Computed values

Within LDA, Hf1 Mg1 Ni1 Zn1(110) (space group F-43m) (8.9 Å slab) (remark: doubtful: it includes the strain energy of another functional's geometry) is found to have a surface energy of 1.73 J/m2. Co6 Si6 Zr1(10-11) (space group P6/mmm) (11.0 Å slab) was studied in WC (remark: doubtful: it includes the strain energy of another functional's geometry), where its surface energy equals 2.40 J/m2.